Calculated properties

hexagonal Ga2GeN (P63/mmc), external pressure of 6 GPa by LDA (VWN) → density of states within about 0.2 eV of the Fermi energy 0.340 states/eV per atom
trigonal Al3As2N (P-3m1) by DFT-r2SCAN → density of states within about 0.2 eV of the Fermi energy 0.231 states/eV per atom
tetragonal Hf2RuV (P4/mmm), fixed Hf2TaRu cell by TM → density of states within about 0.2 eV of the Fermi energy 1.271 states/eV per atom, Fermi-surface average of vF 3.167 10⁵ m/s
Hg2Cu2S3Te (Cm) by vdW-DF3-opt1 → density of states within about 0.2 eV of the Fermi energy 0.543 states/eV per atom